{"compound": "W at the bcc Mo Σ13 (510)[001] symmetric tilt boundary", "system": "segregation site: most compressed Mo, boundary area per solute atom = 0.76 nm²", "method": "DFT-r2SCAN", "remark": "this method missed its lab check", "segregation energy from a substitutional site in bulk Mo (negative if bound) [eV]": 0.05}